Calculated properties

Formula  Space group  System  Theory  Result
AgGaSeTe  P3m1, no. 156  using the InGaSeTe cell parameters  PBEsol+D3  calculated band gap 0.00 eV
Ag2CuSn  P21/m  -1.2% biaxial strain in the (001) plane  PBE  lattice constant a 4.907 Å; lattice constant b 4.604 Å; lattice constant c 6.312 Å; density 9.268 g/cm³; mean distance to the nearest neighbour 2.780 Å; shortest distance from Sn to its first shell of neighbours 2.726 Å